Simulation summary

hybrid DFT (HSE06) predicts that Ga2InTe3 (space group C2/m) has a theoretical direct band gap of 1.80 eV.